Computed values

formula	space group	method	result
C4H4CuN4O6	Pmna, No. 53	r²SCAN+rVV10	elastic constant C11 135 GPa; elastic constant C12 7.3 GPa; elastic constant C13 4.6 GPa; elastic constant C22 34.5 GPa; elastic constant C23 22.9 GPa; elastic constant C33 44.9 GPa
CsMo6Te7	R-3, No. 148	r²SCAN+rVV10	elastic constant C11 40.9 GPa; elastic constant C12 24.4 GPa; elastic constant C13 26.9 GPa; elastic constant C33 102 GPa; elastic constant C44 19.0 GPa; elastic constant C14 5.3 GPa
NiPtSn2Ti2	Pm, No. 6	DFT (r2SCAN)	elastic constant C46 4.2 GPa
AgAl2Cu	P4/mmm, No. 123	DFT (r2SCAN)	elastic constant C11 155 GPa; elastic constant C12 101 GPa; elastic constant C13 89.3 GPa; elastic constant C33 126 GPa; elastic constant C44 3.3 GPa; elastic constant C66 53.4 GPa
Pd3PtZr4	Pm, No. 6	DFT (r2SCAN)	elastic constant C11 202 GPa; elastic constant C12 152 GPa; elastic constant C13 141 GPa; elastic constant C22 214 GPa; elastic constant C23 121 GPa; elastic constant C33 161 GPa
Al17Pd8Si4	I4_1/a, No. 88	DFT (r2SCAN)	elastic constant C11 212 GPa; elastic constant C12 91.4 GPa; elastic constant C13 86.7 GPa; elastic constant C33 166 GPa; elastic constant C44 35.6 GPa; elastic constant C66 48.4 GPa
AuMg4Sr	Pmma, No. 51	DFT (r2SCAN)	elastic constant C44 31.4 GPa; elastic constant C55 20.2 GPa; elastic constant C66 39.6 GPa
AgO2Rh	P6_3/mmc, No. 194	DFT (r2SCAN)	elastic constant C11 233 GPa; elastic constant C12 101 GPa; elastic constant C13 125 GPa; elastic constant C33 343 GPa; elastic constant C44 15.2 GPa
N2OZr2	P1, No. 1	DFT (r2SCAN)	elastic constant C44 98.9 GPa; elastic constant C55 95.7 GPa; elastic constant C66 95.8 GPa; elastic constant C14 -0.5 GPa; elastic constant C15 0.0 GPa; elastic constant C16 1.3 GPa
BiSe3Sn	P2_1/m, No. 11	r²SCAN+rVV10	elastic constant C11 52.5 GPa; elastic constant C12 26.3 GPa; elastic constant C13 24.6 GPa; elastic constant C22 67.0 GPa; elastic constant C23 26.5 GPa; elastic constant C33 64.2 GPa
Pd14SbSn	P4/mmm, No. 123	DFT (r2SCAN)	elastic constant C11 233 GPa; elastic constant C12 127 GPa; elastic constant C13 164 GPa; elastic constant C33 209 GPa; elastic constant C44 77.6 GPa; elastic constant C66 26.5 GPa
C5H4BrCl2CuN	C2/c, No. 15	r²SCAN+rVV10	elastic constant C44 8.3 GPa; elastic constant C55 5.1 GPa; elastic constant C66 3.9 GPa; elastic constant C15 -3.3 GPa; elastic constant C25 1.7 GPa; elastic constant C35 -3.4 GPa
CrMo4W4	Fmmm, No. 69	DFT (r2SCAN)	elastic constant C44 124 GPa; elastic constant C55 166 GPa; elastic constant C66 123 GPa
Ca2Fe2N3	C2/m, No. 12	DFT (r2SCAN)	elastic constant C44 33.6 GPa; elastic constant C55 66.0 GPa; elastic constant C66 64.2 GPa; elastic constant C15 -18.7 GPa; elastic constant C25 16.2 GPa; elastic constant C35 13.7 GPa
MgNiZn11	C2/m, No. 12	DFT (r2SCAN)	elastic constant C46 -3.8 GPa
Ba2BiInTe5	Cmc21	r²SCAN+rVV10	elastic constant C11 65.9 GPa; elastic constant C12 19.4 GPa; elastic constant C13 29.6 GPa; elastic constant C22 46.8 GPa; elastic constant C23 22.5 GPa; elastic constant C33 46.0 GPa